Simulation summary

trigonal Ba₂SbI (space group P3m1, #156); GGA-PBEsol; lowest optical phonon frequency at Γ (imaginary shown as negative) 44.29 cm-1
cubic BaF2 (space group Fm-3m); r2SCAN+rVV10; lowest optical phonon frequency at Γ (imaginary shown as negative) 198.3 cm-1
hexagonal KGaSnO₄ (space group P6₃, #173); MACE-MPA-0+D3(BJ) (machine-learned potential); lowest optical phonon frequency at Γ (imaginary shown as negative) -103.6 cm-1
orthorhombic Zr₃GeO₈ (space group Pmm2, #25); rigid-ion Morse (force field) (remark: doubtful: it relaxed to a cell whose proportions differ from the given one's by over 8%); lowest optical phonon frequency at Γ (imaginary shown as negative) 101.3 cm-1